First-principles data

[DFT-r2SCAN] orthorhombic NaBaFe4As4 in Cmmm: density of electronic states at εF = 0.44 per eV per atom
[r2SCAN+U+rVV10] SrMnSnBr6 in P-31c: conduction-band effective mass parallel to the ab plane = 0.81 m0, me* along c = 0.58 m0